DFT results

clean Ru(0001) surface, reaction AcOH → C2H3O2* + H* (by C-H scission; AcOH = acetic acid), 1.01 nm² cell
functional: r2SCAN+rVV10
remark: not checked against measurements
annealed-surface reaction energy, separated reactants to adsorbed products: -1.68 eV

reaction MoCpN(CO)* → MoCpN* + CO* on Mo(110)
functional: RPBE//rev-vdW-DF2
remark: this method puts whole depositions too far uphill
energy of reaction with all species adsorbed separately: 0.97 eV

non-crystalline SiO2 with 4.1 surface OH groups per square nanometer, reaction [C2H2N3]* + MoO2Cl2 → Cl* + [C2H2N3]MoO2Cl at a full inhibitor layer of 1,2,4-triazole (bound by triazole + OH* → C2H2N3* + H2O; 3.4 per nm²), 1.45 nm² cell
functional: r2SCAN+rVV10
remark: not checked against measurements; one patch of a glass that a learned potential made; the slab has a lower form
energy of the adsorbed products relative to the separated reactants: -0.28 eV
net reaction energy with reactants and products at infinite separation: 0.43 eV